DFT results

DFT-PBEsol predicts that the band of the O-H stretch of weakly hydrogen-bonded OH bonded to Si (one mode per cell) on a-SiO2 terminated by OH at an areal density of 4.1 nm⁻² (supercell cross-section 1.5 nm²) (remark: such values missed their lab check in r2SCAN+rVV10; one small patch, and a learned potential made the glass) has a harmonic wavenumber of 3610 cm-1.
rev-vdW-DF2 predicts that the band of the twist of BH2 bonded to Ge and Si (mixed with the wag of H bonded to B and Si; one mode per cell) at the reacting site after the step B2H6(g) → BH3* + BH3(g) (at the two atoms of one dimer (bare Si and bare Ge)) on otherwise H-terminated Si(001)-2×1 (supercell cross-section 2.4 nm²) (remark: the product may have lower forms) has a harmonic wavenumber of 926 cm-1.